DFT results

DD-PBE0 on HSE06 geometries run on α-aluminum(III) oxide, Ge–vacancy complex (GeAl–VAl), charge 0, spin 1, about C1 symmetry, nucleus: Al with 6 O at 1.79 to 2.04 Å, 1.94 Å from the atom with the most spin, mean of 2 alike (remark: the ground state is unsure) finished: quadrupole coupling eQVzz/h of ²⁷Al = -2.97 MHz, net spin on the atom (in its Voronoi cell) = -0.006 electrons
r2SCAN on HSE06 geometries run on w-aluminium nitride, Cl-on-N substitution (ClN), charge +1, spin 1/2, about Cs symmetry, nucleus: Al with 4 N at 1.86 to 1.90 Å, 4.91 Å from the atom with the most spin, mean of 2 alike finished: quadrupole coupling eQVzz/h of ²⁷Al = 2.44 MHz, net spin on the atom (in its Voronoi cell) = 0.011 electrons